Computed values

| formula | case | method | remark | result |
|---|---|---|---|---|
| amorphous SiO2 with 1.4 free OH per nm² | etch step (*O)3Si(OH) + HF(g) → (*O)3SiF + H2O(g) (HF replacing OH), at the Si that starts bonded to O at 1.62, O at 1.64, O at 1.64 and O at 1.66 Å, whose 1.62 Å bond breaks, 1.45 nm² cell | transition-state theory on r2SCAN+rVV10 | this method missed its lab check on barriers; one patch of a glass that a learned potential made; one site of one small amorphous model; other bonds change too; the surface is metastable, as it has a lower form | log10 of the rate of passage through the TS in s⁻¹ per free site from the gas-phase reactant at 1 Torr and 25 °C -7.1; log10 of the rate of passage through the TS in s⁻¹ per free site from the gas-phase reactant at 1 Torr and 250 °C -3.2; log10 of the rate of passage through the TS in s⁻¹ per free site from the gas-phase reactant at 1 Torr and 600 °C -1.1; log10 of the rate constant in s⁻¹ for reaction from the adsorbed state at 25 °C -4.2; log10 of the rate constant in s⁻¹ for reaction from the adsorbed state at 250 °C 2.6; log10 of the rate constant in s⁻¹ for reaction from the adsorbed state at 600 °C 6.2 |
| H-passivated Si(110) | reaction SnH4(g) + H* → SnH3* + H2(g) (exchange with a surface group; the molecule's Sn atom gives one of its own H atoms to the leaving group, and takes the surface's) at a surface Si atom, 1.25 nm² surface cell | transition-state theory on ωB97M-V//r2SCAN+rVV10 | not checked against measurements | log rate (base 10, s⁻¹ per free site) with the gas at 1 Torr as the initial state, at 400 °C -10.7; log rate (base 10, s⁻¹ per free site) with the gas at 1 Torr as the initial state, at 600 °C -7.1; log rate (base 10, s⁻¹ per free site) with the gas at 1 Torr as the initial state, at 800 °C -4.8; log rate (base 10, s⁻¹ per free site) with the gas at 1 Torr as the initial state, at 1000 °C -3.3; log10 of the rate constant in s⁻¹ from the adsorbed state at 400 °C -2.9 |
| H-covered Si(001)-2×1 | reaction SiH3CH3(g) + H* → SiH2CH3* + H2(g) (exchange with a surface group; the two bonds swap partners) at a surface Ge atom next to Si, 2.36 nm² cell | transition-state theory on HSE06-D3(BJ)//r2SCAN+rVV10 with a CCSD(T) cluster correction | not checked against measurements | lg(r/s⁻¹) per vacant site for reaction from the gas phase at 400 °C and 1 Torr -12.8; lg(r/s⁻¹) per vacant site for reaction from the gas phase at 600 °C and 1 Torr -9.0; lg(r/s⁻¹) per vacant site for reaction from the gas phase at 800 °C and 1 Torr -6.6; lg(r/s⁻¹) per vacant site for reaction from the gas phase at 1000 °C and 1 Torr -4.9; log10 of the rate constant (s⁻¹) for reaction from the adsorbed state at 400 °C -4.8; log10 of the rate constant (s⁻¹) for reaction from the adsorbed state at 600 °C -0.6 |